DFT results

At the DFT-r2SCAN level, intermetallic Zr$_4$TaWAu$_2$ in Pmma ((2,2) superlattice) shows a mean distance from Ta to its 8 nearest neighbours of 2.933 Å.